Computed values

Crystal, Space group, System, Functional, Remark, Result, experiment
In7Ni2La3, "Cmmm, No. 65", -, r2SCAN meta-GGA, -, mass density 7.42 g/cm3; energy relative to competing phases 21 meV atom⁻¹; cohesive energy Ec 3.69 eV per atom; N(EF) 0.57 per eV per atom, -
α-ScO2H, -, -, r²SCAN+rVV10, -, mass density 3.31 g/cm3; energy relative to competing phases -8 meV atom⁻¹; cohesive energy Ec 5.93 eV per atom, "ScO2H (orthorhombic, Cmcm): density 3020 kg/m³"
Pb3Zr5, "P63/mcm, No. 193", (10-12)-oriented surface, r2SCAN meta-GGA, -, E_vac − EF 4.02 eV, -
ordered Mg0.5Cd0.5Te0.75Se0.25, "Cm, No. 8", "light: lamp, lifetime: 1, gap: G0W0, bands: semilocal", AMSET (on r²SCAN's bands), -, electron mobility μn in the solar cell 288.3 cm2/V·s; hole mobility (μh) of the cell's absorber 64.4 cm2/V·s, -
Ga2SiSe, I-42d, "gap: HSE06, wavelength: 2000, thickness: 500", "an independent-particle absorption spectrum (r²SCAN+rVV10, shifted to HSE06's gap)", -, calculated absorption onset relative to the band gap 0.20 eV; real refractive index (2000 nm) 3.26; birefringence value (Δn) at λ = 2000 nm 0.058, -
Cr2V2C3, "Cmcm, No. 63", (023)-oriented surface, r2SCAN meta-GGA, -, E_surf 2.14 J/m², -
AlNiNb, "Amm2, No. 38", -, r2SCAN meta-GGA, the magnetic order is undecided, largest local moment 0.45 μ_B; saturation magnetisation μ_0M_s 0.18 T; abs((N_↑ − N_↓)/(N_↑ + N_↓)) at EF 0.00 %; energetic preference for ferromagnetism over the lowest-lying alternative ordering 0.0 meV per magnetic atom, -
cubic V2AlO4, -, (312)-oriented surface, r2SCAN meta-GGA, -, E_surf 2.14 J/m², -
VIrI6, "P-31m, No. 162", -, r²SCAN+D4, -, mass density 5.90 g/cm3; energy relative to competing phases 30 meV atom⁻¹, -
sarcopside Fe3P2O8, -, -, r²SCAN+U, -, compression modulus 98 GPa, -
Fe5Co, Cmmm, (110) surface, r2SCAN meta-GGA, -, E_vac − EF 4.21 eV, -
PdBa2O3, "Immm, No. 71", -, r2SCAN meta-GGA, -, calculated lowest direct bandgap 0.81 eV; calculated band-gap energy (incl. SOC) 0.30 eV, -
Sn2MgO5, "Cmcm, No. 63", -, evGW0 from r²SCAN, -, minimum direct band gap (evGW0) 4.80 eV, -
YZrCo6B4, Pmmm, -, r2SCAN meta-GGA, -, mass density 7.62 g/cm3; energy relative to competing phases 44 meV atom⁻¹; cohesive energy Ec 5.69 eV per atom; N(EF) 0.22 per eV per atom, -
TiTaSb, I4/mmm, (001) surface, r2SCAN meta-GGA, -, E_vac − EF 3.54 eV, -
Hf5Ge3, P63/mcm, -, r2SCAN meta-GGA, -, formation enthalpy -0.75 eV per atom, -